{"formula": "CaPd7", "sg": "Fm-3m", "xc": "PBEsol", "Poisson's ratio (Hill average)": 0.358, "longitudinal speed of sound in a polycrystal [km/s]": 4.626, "transverse speed of sound in a polycrystal [km/s]": 2.173, "elastic Debye temperature [K]": 293.0}